Task: estimate the r2SCAN-D4//ωB97X-D3(BJ) result for the gas-phase dissociative electron attachment e⁻ + MoCl4(OMe) → MoCl3(OMe) + Cl⁻ (remark: not checked against measurements).
Answer: thermochemical threshold at 0 K -0.96 eV